Simulation summary

compound; space group; method; result
SrAg2SnSe2S2; C2, #5; r2SCAN and r2SCAN+rVV10; "highest linear electro-optical (Pockels) coefficient 4.31 pm/V; maximum n³r 82.8 pm/V; maximum electro-optic figure of merit n³r/ε (ε along the field) 5.32 pm/V"
Ga2SbP; I-42d, #122; r²SCAN; "highest linear electro-optical (Pockels) coefficient 2.53 pm/V; maximum n³r 108 pm/V; maximum electro-optic figure of merit n³r/ε (ε along the field) 7.71 pm/V"
Na10Be4Si4O17; P-43m, #215; r²SCAN; "highest linear electro-optical (Pockels) coefficient 0.45 pm/V; maximum n³r 1.71 pm/V; maximum electro-optic figure of merit n³r/ε (ε along the field) 0.22 pm/V; index of refraction 1.565"
ramanite-(Rb) (RbB5O6(OH)4·2H2O); -; r2SCAN and r2SCAN+rVV10; "highest linear electro-optical (Pockels) coefficient 1.04 pm/V; maximum n³r 3.13 pm/V; maximum electro-optic figure of merit n³r/ε (ε along the field) 0.69 pm/V"